AlB2-type VB2 (P6/mmm, #191) was studied in RPBE + Boltzmann transport (remark: the same calculation in r2SCAN missed its lab check), where its ρph along the a axis at 673 K equals 27.4 μΩ-cm, its electrical resistivity due to phonon scattering at 673 K, current along c equals 20.7 μΩ-cm and its directionally averaged electron-phonon resistivity at 673 K equals 24.8 μΩ-cm.
Within PBEsol + Boltzmann transport, γ2′-AuCd (remark: the same calculation in r2SCAN missed its lab check) is found to have a ρph along the a axis at 673 K of 12.1 μΩ-cm, a b-axis phonon-limited resistivity at 673 K of 14.9 μΩ-cm, an electrical resistivity due to phonon scattering at 673 K, current along c of 14.7 μΩ-cm and a directionally averaged electron-phonon resistivity at 673 K of 13.8 μΩ-cm.
Within r2SCAN with spin–orbit coupling + Boltzmann transport, Al5Mo (R-3c, #167) (remark: the same calculation in r2SCAN missed its lab check) is found to have a ρph along the a axis at 673 K of 47.6 μΩ-cm, an electrical resistivity due to phonon scattering at 673 K, current along c of 47.3 μΩ-cm and a directionally averaged electron-phonon resistivity at 673 K of 47.5 μΩ-cm.
Within PBEsol + Boltzmann transport, SrCu2Si2 (I4/mmm, #139) (remark: the same calculation in r2SCAN missed its lab check) is found to have a ρph along the a axis at 673 K of 27.3 μΩ-cm, an electrical resistivity due to phonon scattering at 673 K, current along c of 17.9 μΩ-cm and a directionally averaged electron-phonon resistivity at 673 K of 23.2 μΩ-cm.
Ti2SnC MAX phase (P63/mmc) was studied in r2SCAN + Boltzmann transport (remark: this method missed its lab check), where its ρph along the a axis at 673 K equals 28.9 μΩ-cm, its electrical resistivity due to phonon scattering at 673 K, current along c equals 72.0 μΩ-cm and its directionally averaged electron-phonon resistivity at 673 K equals 36.1 μΩ-cm.
MgPd5P (P4/mmm, #123) was studied in PBEsol + Boltzmann transport (remark: the same calculation in r2SCAN missed its lab check), where its ρph along the a axis at 673 K equals 31.4 μΩ-cm, its electrical resistivity due to phonon scattering at 673 K, current along c equals 20.8 μΩ-cm and its directionally averaged electron-phonon resistivity at 673 K equals 26.8 μΩ-cm.
Within PBEsol + Boltzmann transport, CrB-type VB (Cmcm) (remark: the same calculation in r2SCAN missed its lab check) is found to have a ρph along the a axis at 673 K of 33.6 μΩ-cm, a b-axis phonon-limited resistivity at 673 K of 23.0 μΩ-cm, an electrical resistivity due to phonon scattering at 673 K, current along c of 23.1 μΩ-cm and a directionally averaged electron-phonon resistivity at 673 K of 25.7 μΩ-cm.
Within r2SCAN + Boltzmann transport, MoNi3 (Pmmn, #59) (a < b setting) (remark: this method missed its lab check) is found to have a ρph along the a axis at 673 K of 108 μΩ-cm, a b-axis phonon-limited resistivity at 673 K of 23.7 μΩ-cm, an electrical resistivity due to phonon scattering at 673 K, current along c of 146 μΩ-cm and a directionally averaged electron-phonon resistivity at 673 K of 51.5 μΩ-cm.
Within PBEsol + Boltzmann transport, Al2NiSc (Cmcm, #63) (remark: the same calculation in r2SCAN missed its lab check) is found to have a ρph along the a axis at 673 K of 29.8 μΩ-cm, a b-axis phonon-limited resistivity at 673 K of 52.1 μΩ-cm, an electrical resistivity due to phonon scattering at 673 K, current along c of 63.4 μΩ-cm and a directionally averaged electron-phonon resistivity at 673 K of 43.8 μΩ-cm.
Within r2SCAN + Boltzmann transport, B19 MoRh (remark: this method missed its lab check; the phonons aren't converged; the lattice has imaginary phonons at 295 K in one or more functionals) is found to have a ρph along the a axis at 673 K of 33.9 μΩ-cm, a b-axis phonon-limited resistivity at 673 K of 27.6 μΩ-cm, an electrical resistivity due to phonon scattering at 673 K, current along c of 30.9 μΩ-cm and a directionally averaged electron-phonon resistivity at 673 K of 30.6 μΩ-cm.
HfCo2Si2 (I4/mmm) was studied in RPBE + Boltzmann transport (remark: the same calculation in r2SCAN missed its lab check), where its ρph along the a axis at 673 K equals 53.1 μΩ-cm, its electrical resistivity due to phonon scattering at 673 K, current along c equals 21.4 μΩ-cm and its directionally averaged electron-phonon resistivity at 673 K equals 35.5 μΩ-cm.
Within r2SCAN + Boltzmann transport, V2B3 (Cmcm) (remark: this method missed its lab check) is found to have a ρph along the a axis at 673 K of 37.2 μΩ-cm, a b-axis phonon-limited resistivity at 673 K of 46.5 μΩ-cm, an electrical resistivity due to phonon scattering at 673 K, current along c of 30.4 μΩ-cm and a directionally averaged electron-phonon resistivity at 673 K of 36.9 μΩ-cm.
Within PBEsol + Boltzmann transport, Sc3MgRu2 (P4/mmm, #123) (remark: the same calculation in r2SCAN missed its lab check) is found to have a ρph along the a axis at 673 K of 33.0 μΩ-cm, an electrical resistivity due to phonon scattering at 673 K, current along c of 23.3 μΩ-cm and a directionally averaged electron-phonon resistivity at 673 K of 29.0 μΩ-cm.
C40 NbSi2 (P6222, #180) was studied in RPBE + Boltzmann transport (remark: the same calculation in r2SCAN missed its lab check), where its ρph along the a axis at 673 K equals 112 μΩ-cm, its electrical resistivity due to phonon scattering at 673 K, current along c equals 61.8 μΩ-cm and its directionally averaged electron-phonon resistivity at 673 K equals 88.0 μΩ-cm.
Au2Be (I4/mmm) was studied in RPBE + Boltzmann transport (remark: the same calculation in r2SCAN missed its lab check), where its ρph along the a axis at 673 K equals 21.6 μΩ-cm, its electrical resistivity due to phonon scattering at 673 K, current along c equals 21.2 μΩ-cm and its directionally averaged electron-phonon resistivity at 673 K equals 21.4 μΩ-cm.
Within r2SCAN + Boltzmann transport, YCu2Si2 (I4/mmm, #139) (remark: this method missed its lab check) is found to have a ρph along the a axis at 673 K of 24.3 μΩ-cm, an electrical resistivity due to phonon scattering at 673 K, current along c of 24.0 μΩ-cm and a directionally averaged electron-phonon resistivity at 673 K of 24.2 μΩ-cm.